First-principles data

With DD-PBE0 on HSE06 geometries, we obtain for Cl on C's site next to Ti on Si's site in 4H-SiC [P63mc] (4H polytype, charge +2, spin 1/2, on the quasi-cubic site of C and the quasi-cubic site of Si, about Cs symmetry, nucleus: C with 3 Si at 1.82 to 1.85 Å and 1 Ti at 2.03 Å, 2.03 Å from the atom with the most spin, mean of 2 alike) an isotropic ¹³C hyperfine coupling a of -7.82 MHz, an axial ¹³C hyperfine coupling b (A∥ = a + 2b) of 2.68 MHz and a net spin on the atom (in its Voronoi cell) of 0.029 electrons.
Calculations on a substitutional Ir atom in cubic diamond (carbon) (charge 0, spin 1/2, about C3v symmetry, nucleus: C with 4 C at 1.49 to 1.56 Å, 2.69 Å from the atom with the most spin, mean of 3 alike) with HSE06 yield an isotropic ¹³C hyperfine coupling a of 14.5 MHz, an axial ¹³C hyperfine coupling b (A∥ = a + 2b) of 1.70 MHz, a net spin on the atom (in its Voronoi cell) of 0.021 electrons, a net s spin on the atom (in its PAW sphere) of 0.002 electrons and a net p spin on the atom (in its PAW sphere) of 0.005 electrons.